Computed values

Within HISS, a neutral Zr vacancy in a sheet of Zr3TiS8 (36-atom cell) is found to have a valence band maximum below the vacuum level of 7.44 eV.

Within PBEsol, a (010)-oriented IrV<sub>2</sub>Te<sub>6</sub> surface (C2/m) (5.9-Å-thick slab) is found to have a net spin moment of 0.00 μ_B/atom.

Within DD-r²SCANH, a neutral sodium vacancy (V(Na)) (site 1 of 2) in MnNa2Se4Sn (I-4) (32-atom supercell) is found to have a computed widest band gap in the vicinity of the Fermi level of 1.849 eV, a computed E<sub>gap</sub> (HOMO-LUMO) of 0.472 eV, a total magnetic moment per cell of 1 μB and a largest on-site spin moment of 4.547 μB.

The (100) surface of MgLaCu2Al (I-4m2) (4.1 Å film) was studied in r²SCAN+SOC, where its surface formation energy equals 1.13 J/m².

Within HSE06, a (101)-oriented CoFe<sub>2</sub>B<sub>2</sub> surface (P4/mbm) (5.0-Å-thick slab) (remark: doubtful) is found to have an electron work function of 4.33 eV.

a (100)-oriented Pd<sub>7</sub>Ti<sub>3</sub> surface (C2/m) (13.7-Å-thick slab) was studied in r2SCAN (remark: doubtful: the average over energy may be far from the value at the Fermi level itself, and can even change the other way), where its near-Fermi-level density of states (DOS, window half-width ≈ 0.2 eV) equals 0.716 states/eV per atom.

Within PBEsol, a (100)-oriented ordered AlP<sub>0.2</sub>Sb<sub>0.8</sub> surface (I-4) (4.7-Å-thick slab) is found to have a mean nearest-neighbor separation of 2.526 Å, a film thickness (nucleus to nucleus) of 3.624 Å and a minimum nearest-neighbour distance of 2.399 Å.

Sb<sub>i</sub><sup>0</sup> in ordered InP<sub>0.5</sub>Sb<sub>0.5</sub> (P3m1) (36-atom supercell, referenced to the pure elements) was studied in PBEsol (remark: doubtful), where its defect formation energy equals 1.54 eV.

Va<sub>Cu</sub><sup>0</sup> (6-fold site) in Cu<sub>2</sub>Au (P6<sub>3</sub>/mmc) (Cu-rich case, periodic cell with 36 atoms) was studied in r2SCAN, where its defect formation energy equals 0.36 eV.

Ta2WB6 (R-3m) was studied in MACE-MPA-0 (machine-learned potential), where its bulk elastic modulus equals 254 GPa.

A neutral Au-on-Cu antisite (next to 12 Cu) in AuCu7 (Fm-3m) (32-atom cell) was studied in r²SCAN+SOC (remark: doubtful), where its near-Fermi-level density of states (DOS, window half-width ≈ 0.4 eV) equals 0.296 states/eV per atom.

Within HSE06+D3(BJ), a 2D form of VHf<sub>2</sub>S<sub>4</sub>Te<sub>2</sub> (C2/m) (2L) is found to have a spin polarization ratio near the Fermi energy of 45.31 % and a largest on-site spin moment of 1.777 μB.

A thin (110)-oriented layer of CuPdHf (thickness of about 7 Å, with substitution of the outermost Cu by Mn) was studied in LDA, where its near-Fermi-level density of states (DOS, window half-width ≈ 0.2 eV) equals 0.949 states/eV per atom, its spin polarization ratio near the Fermi energy equals -37.10 % and its largest on-site spin moment equals 3.275 μB.

Within r²SCAN+rVV10, a neutral O interstitial in LiLaC2O6 (C2/c) (40-atom cell, from the pure elements) is found to have a defect formation energy of 1.67 eV.

Within PBEsol, a (100)-oriented Cu<sub>3</sub>Ni<sub>2</sub>Y<sub>2</sub> surface (C2/m) (8.8-Å-thick slab) is found to have an electron work function of 3.15 eV.

GaAl2Sb3 (Cc) was studied in HSE06, where its computed widest band gap in the vicinity of the Fermi level equals 1.554 eV and its computed E<sub>gap</sub> (HOMO-LUMO) equals 1.554 eV.

Within rev-vdW-DF2, Va<sub>La</sub><sup>0</sup> (next to 16 Al) in Al<sub>7</sub>AgLa<sub>2</sub> (P4mm) (40-atom supercell, referenced to the pure elements) (remark: doubtful: it includes the strain energy of another functional's geometry) is found to have a defect formation energy of 3.62 eV.

Within PET-MAD-S 1.6 (machine-learned potential), Va<sub>C</sub><sup>0</sup> in Y<sub>3</sub>MgC (Pm-3m) (40-atom supercell, referenced to the pure elements) is found to have a defect formation energy of 1.46 eV.

Within HSE06, a (110)-oriented VZr<sub>4</sub>CN<sub>4</sub> surface (I4mm) (6.8-Å-thick slab) is found to have a net spin moment of 0.17 μ_B/atom.

Within PET-OMat-S (machine-learned potential), Ba4ZnCdAs2Sb2 (Cm) is found to have a bulk elastic modulus of 32 GPa.

Au<sub>Pd</sub> in InPd<sub>3</sub>Mg<sub>3</sub> (R-3m) (1 out of 12) was studied in LDA (remark: doubtful: it includes the strain energy of another functional's geometry), where its substitutional energy equals 0.56 eV.

Within PBEsol, Mg<sub>4</sub>Ca<sub>3</sub> (P6<sub>3</sub>/m) is found to have an average volume per atom of 29.6 Å³/atom.

Within r2SCAN, a (11-20)-oriented CaHSBr surface (P6<sub>3</sub>mc) (6.5-Å-thick slab) is found to have an EA of 1.70 eV.

The (11-20) surface of CdZn2S3 (R3m) (5.8 Å film) was studied in HSE06, where its mean nearest-neighbor separation equals 2.319 Å, its film thickness (nucleus to nucleus) equals 4.455 Å and its minimum nearest-neighbour distance equals 2.249 Å.

Within HISS, the (100) surface of SrAg2SbAs (P4/nmm) (9.2 Å film) is found to have a computed energy gap of 0.00 eV.

Within rVV10, Va<sub>Mg</sub><sup>0</sup> in Mn<sub>2</sub>MgCl<sub>6</sub> (C2/m) (36-atom supercell) (remark: not the ground state) is found to have a computed widest band gap in the vicinity of the Fermi level of 0.804 eV and a computed E<sub>gap</sub> (HOMO-LUMO) of 0.113 eV.

ZrVAg2Ga4 (P4mm) was studied in MACE-MPA-0 (machine-learned potential), where its average volume per atom equals 17.3 Å³/atom.

Mo<sub>4</sub>Nb<sub>5</sub> (I4/mmm) was studied in HSEsol, where its near-Fermi-level density of states (DOS, window half-width ≈ 0.2 eV) equals 0.593 states/eV per atom.

Within r²SCAN+D3(BJ)-ATM+SOC, a (001)-oriented InZnSr<sub>3</sub> surface (Cmcm) (11.3-Å-thick slab) is found to have a near-Fermi-level density of states (DOS, window half-width ≈ 0.2 eV) of 0.569 states/eV per atom.

N<sub>O</sub> (1-fold site) in BaH<sub>5</sub>O<sub>3</sub>Br (P4/nmm) (1 out of 12) was studied in r²SCAN+D3(BJ), where its substitutional energy equals 4.77 eV.

Within r2SCAN, Ru<sub>3</sub>Sc<sub>3</sub>Ge<sub>2</sub>Si (P-62m) is found to have a formation energy per atom of -0.97 eV per atom.

Within HSE06, LaLuRh5B4 (Fmm2) (remark: doubtful: it includes the strain energy of another functional's geometry) is found to have a formation energy per atom of -0.87 eV per atom.